crystal	method	remark	result
Σ13(320) Rh grain boundary with N substituted at the tight site	r²SCAN (VASP, on a learned potential's structure, coarse mesh)	-	segregation energy per defect 0.0335 eV; boundary energy 1.60 J/m²
chemisorbed oxygen on Co(0001) dosed at 300 K with 10 L of O₂	the mean of r²SCAN and BEEF-vdW	a bulk oxide is more stable	adsorption energy of the last O atoms -2.20 eV; mean O adsorption energy -2.46 eV